Calculations on W4NbSc in F-43m with DFT (PBEsol) yield a resistivity ρ at 300 K of 11 μΩ cm.
With DFT (PBEsol), we obtain for Zn3Rh2Ni in P4/mmm a resistivity ρ at 300 K of 6 μΩ cm.
Calculations on Ag5ScSi in P4/mmm with DFT (PBEsol) yield a resistivity ρ at 300 K of 18 μΩ cm.
With DFT (PBEsol), we obtain for Ta4Nb5 in P-3m1 (on the lattice of Ta4W5) a resistivity ρ at 300 K of 15 μΩ cm.
With DFT (PBEsol), we obtain for WNb2Zr in P4/mmm a resistivity ρ at 300 K of 27 μΩ cm.
With DFT (PBEsol), we obtain for ZnZr2Mg2 in I4/mmm a resistivity ρ at 300 K of 38 μΩ cm.
Calculations on InCu2BaS4 in I222 with DFT (PBEsol) (remark: doubtful) yield a resistivity ρ at 300 K of 160 μΩ cm.
With DFT (r2SCAN), we obtain for MoZrN in P4/nmm (-1% uniaxial strain along [110]) a resistivity ρ at 300 K of 19 μΩ cm.
With DFT (r2SCAN), we obtain for Zn2AuBaSi in I4mm a resistivity ρ at 300 K of 21 μΩ cm.
With DFT (r2SCAN), we obtain for TiW2NbC4 in Cmm2 a resistivity ρ at 300 K of 78 μΩ cm.
With DFT (PBEsol), we obtain for AlLu2Si2 in Immm (on the lattice of Hf2AlSi2) a resistivity ρ at 300 K of 15 μΩ cm.
Calculations on Ni3Mo in P63/mmc with DFT (r2SCAN) yield a resistivity ρ at 300 K of 33 μΩ cm.
Calculations on NiZnScMg in F-43m with DFT (r2SCAN) yield a resistivity ρ at 300 K of 15 μΩ cm.
Calculations on Pt3Rh in P4/mmm with DFT (PBEsol) yield a resistivity ρ at 300 K of 10 μΩ cm.
Calculations on Al9CuRu2 in P-3m1 with DFT (r2SCAN) yield a resistivity ρ at 300 K of 22 μΩ cm.
Calculations on AgSrBa in I4mm with DFT (r2SCAN) yield a resistivity ρ at 300 K of 40 μΩ cm.
Calculations on TaZnAl in P4/nmm (on the lattice of TaAuAl) with DFT (PBEsol) yield a resistivity ρ at 300 K of 25 μΩ cm.
Calculations on Au2AgCaBa in I-4m2 with DFT (PBEsol) yield a resistivity ρ at 300 K of 18 μΩ cm.
Calculations on CuNiZrSi2 in I-4m2 with DFT (r2SCAN) yield a resistivity ρ at 300 K of 12 μΩ cm.
Calculations on In2Au in P4/mmm (on the lattice of PdIn2) with DFT (PBEsol) yield a resistivity ρ at 300 K of 11 μΩ cm. In experiments on unstrained In2Au (Fm-3m), the resistivity is 6.3 μΩ cm (273 K).
Calculations on Al6Pt in C2/m with DFT (PBEsol) yield a resistivity ρ at 300 K of 12 μΩ cm.
Calculations on ZrTi2Ag in P4/mmm with DFT (r2SCAN) yield a resistivity ρ at 300 K of 46 μΩ cm.
With DFT (PBEsol), we obtain for Pd2GaSi in P4/mmm a resistivity ρ at 300 K of 18 μΩ cm.
Calculations on Nb4CN3 in Pm with DFT (PBEsol) yield a resistivity ρ at 300 K of 65 μΩ cm.